{"compound": "tetragonal Ta-Rh-Zn compound TaRhZn₂", "space_group": "#99", "system": "neutral Ta-site vacancy, periodic cell with 32 atoms", "method": "DFT-PBEsol", "DOS within ~0.4 eV of EF [states/eV per atom]": 0.486}